Computed values

Calculations on geikielite (TiMgO3) (R-3) with r2SCAN yield an electron self-trapping energy of 0.71 eV and a separation between the self-trapped electron level and the bottom of the conduction band of 1.69 eV. With r2SCAN, we obtain for MgKBO3 (P213) an electron self-trapping energy of 0.30 eV and a separation between the self-trapped electron level and the bottom of the conduction band of 2.63 eV.